{"compound": "ZnPt4Co", "space_group": "P4/mmm", "system": "(110)-oriented surface, 5.8 Å film", "method": "DFT (r2SCAN)", "N(E) within ~0.2 eV of E_F [states/eV per atom]": 0.890, "spin polarization ratio near the Fermi energy [%]": -29.55, "maximum atom-resolved spin moment [μB]": 2.319}
{"compound": "Pt3RuY4", "space_group": "P4/mmm", "system": "neutral Pt-site vacancy (VPt) (site 1 of 2), 32-atom cell, from the pure elements", "method": "r2SCAN+SOC", "remark": "doubtful: it includes the strain energy of another functional's geometry", "E_form [eV]": 2.07}
{"compound": "Be2Cd2SnPb3As8", "space_group": "C2", "method": "DFT-PBEsol", "heat of formation [eV atom⁻¹]": 0.01}
{"compound": "Zr2AuAg", "space_group": "I4/mmm", "system": "(100) surface, 4.2 Å film", "method": "r2SCAN+SOC", "remark": "doubtful", "N(E) within ~0.2 eV of E_F [states/eV per atom]": 1.157}
{"compound": "Sn2PbCaO6", "space_group": "Amm2", "system": "neutral antisite Pb on the Sn sublattice (PbSn), 30-atom cell, from the pure elements", "method": "hybrid DFT (HSE06)", "E_form [eV]": 2.73}
{"compound": "RhMg2Si", "space_group": "P6_3/mmc", "system": "(10-10)-oriented surface, 3.6 Å film", "method": "DFT (r2SCAN)", "workfunction [eV]": 2.82}
{"compound": "Pb6S5", "space_group": "C2/m", "method": "DFT (r2SCAN)", "remark": "without LO-TO splitting", "highest-frequency Γ mode without LO–TO splitting [cm⁻¹]": 227}
{"compound": "MoWSSe3", "space_group": "P2_1/m", "system": "free-standing 2D crystal, 2 layers", "method": "r2SCAN+D3(BJ)", "cleavage energy [J/m^2]": 0.47}
{"compound": "NaRbSe", "space_group": "P4/nmm", "method": "PBEsol+D3(BJ)", "conduction-band effective mass [m_0]": 0.23}
{"compound": "Al4GaIn2P7", "space_group": "Imm2", "system": "neutral antisite Ga on the P sublattice (GaP) (next to 4 Al), 28-atom cell", "method": "TM", "remark": "doubtful: the moment doesn't fit the electron count, so bands are partly filled on this k-mesh", "computed largest eigenvalue gap in the neighborhood of the Fermi level [eV]": 0.349, "computed E_gap (HOMO-LUMO) [eV]": 0.000}
{"compound": "GaIn6As7", "space_group": "P1", "system": "Te incorporated on the As sublattice (TeAs) (site 3 of 4), 1 in 14", "method": "DFT (LDA)", "computed E_gap (HOMO-LUMO) [eV]": 0.000}
{"compound": "YPt2Si", "space_group": "Pnma", "system": "(100) surface, 3.6 Å film", "method": "BLYP", "workfunction [eV]": 3.46}
{"compound": "MoCs2OBr5", "space_group": "I4mm", "system": "N incorporated on the O sublattice (NO), 1 in 4", "method": "hybrid DFT (HSE06)", "computed E_gap (HOMO-LUMO) [eV]": 1.633, "net μ_spin per cell [μB]": 3, "maximum atom-resolved spin moment [μB]": 0.480}
{"compound": "CoRuCaSi2", "space_group": "I-4m2", "method": "PET-OMat-S (machine-learned potential)", "remark": "without LO-TO splitting", "highest-frequency Γ mode without LO–TO splitting [cm⁻¹]": 421}
{"compound": "Ga2In3AsSb4", "space_group": "Cm", "system": "(010)-oriented surface, 8.9 Å film", "method": "HISS", "E_vac − E_CBM [eV]": 3.78}
{"compound": "ZrMoSeTe3", "space_group": "P3m1", "system": "I substituting for Te (site 3 of 3), 1 in 12", "method": "optB88-vdW", "substitution energy [eV]": -0.81}